Q: What does GGA-PBEsol give for N_C (site 6 of 8) in W3Si5C8 [#6] (on 1 of 16 sublattice sites) (remark: doubtful: the cells may differ in a second way, such as a distortion that only some of them made, so their differences needn't come from the stated change)?
A: The energy of substitution is -1.15 eV.

Q: What does GGA-PBEsol give for a substitutional vanadium impurity at the Cr site in cobaltous chromate (CoCrO4) [#15] (on 1 of 6 sublattice sites) (remark: doubtful: the cell isn't fully relaxed)?
A: The energy of substitution is -1.71 eV.

Q: What does optB88-vdW give for Sn substituting for Sb (site 2 of 2) in B5P2AsSb2 [R3m] (1 in 6) (remark: doubtful: it includes the strain energy of another functional's geometry)?
A: The energy of substitution is 0.53 eV.

Q: What does rVV10 give for Rh substituting for Pt (site 1 of 2) in TiPt3Te8 [P-3m1] (1 in 12)?
A: The energy of substitution is -0.21 eV.

Q: What does HSE give for Ga_Al in ScNiAl [#157] (on 1 of 9 sublattice sites)?
A: The energy of substitution is -0.11 eV.

Q: What does r²SCAN+rVV10 give for Li_Cu (next to 2 Ag and 10 Cu) in NiAg2Cu5 [#47] (on 1 of 20 sublattice sites)?
A: The energy of substitution is -0.19 eV.

Task: estimate the SCAN result for W_Mo in Ta3Mo2Rh [#123] (on 1 of 8 sublattice sites) (remark: doubtful: it includes the strain energy of another functional's geometry).
Answer: energy of substitution 0.26 eV

Task: estimate the HSE result for Mg_Si in A15 trichromium silicide (on 1 of 8 sublattice sites).
Answer: energy of substitution 4.09 eV

Q: What does HSE give for Co_Ag in NaY2AgSe4 [#10] (on 1 of 4 sublattice sites) (remark: doubtful: it includes the strain energy of another functional's geometry)?
A: The energy of substitution is -0.16 eV.

Task: estimate the PET-OMat-S (machine-learned potential) result for Cu substituting for Pt (4-fold site) in Y2Pt3ZnGa4 [C222] (1 in 9).
Answer: energy of substitution 1.28 eV

Q: What does GGA-PBEsol give for W substituting for Nb (site 1 of 5) in Nb14ZnSn [P4/mmm] (1 in 28)?
A: The energy of substitution is -0.14 eV.

Task: estimate the SCAN+rVV10 result for Ni_Co in TiCoSi [#189] (on 1 of 9 sublattice sites) (remark: doubtful: it includes the strain energy of another functional's geometry).
Answer: energy of substitution -0.21 eV

Task: estimate the HSE result for Ir substituting for Rh in RhPt3 [I4/mmm] (1 in 8).
Answer: energy of substitution 0.25 eV

Q: What does GGA-PBEsol give for Ge_Al (site 2 of 2) in Ga3Al4N7 [#12] (on 1 of 16 sublattice sites) (remark: doubtful: the cell isn't fully relaxed)?
A: The energy of substitution is 4.48 eV.

Task: estimate the PET-OMat-S+D3(BJ) (machine-learned potential) result for Se_S in KN2O2SF5 [#11] (on 1 of 4 sublattice sites).
Answer: energy of substitution 0.60 eV

Task: estimate the SOGGA result for Zn_Si in Hf2IrSi2 [#12] (on 1 of 12 sublattice sites) (remark: doubtful: it includes the strain energy of another functional's geometry).
Answer: energy of substitution 1.35 eV